Calculations on a Hf atom occupying a Nb lattice site (HfNb) in ilmenite-type NbLiO3 (space group R-3) (1 of 8 replaced) with WC yield a total spin magnetic moment of the cell of 0.999 μB and a largest single-site spin moment (m_max) of 0.092 μB.

Calculations on Al substituting for Mg in Mg3ZnTe4 (space group P-43m) (1 in 12) with AM05 (remark: doubtful) yield a total spin magnetic moment of the cell of 0.250 μB and a largest single-site spin moment (m_max) of 0.028 μB.